F_i in α-aluminum oxide (net charge +1 e) was studied in HSE06, where its distance between F and its nearest Al neighbour equals 1.80 angstrom, its F–Al stretching force constant for the nearest Al atom equals 7.5 eV/Å², its interatomic distance r_F–Al (2nd nearest Al) equals 1.90 angstrom, its radial F–Al force constant kr (2nd closest neighbouring Al atom) equals 2.6 eV/Å², its distance between F and its nearest O neighbour equals 2.09 angstrom and its F–O stretching force constant for the nearest O atom equals 7.3 eV/Å².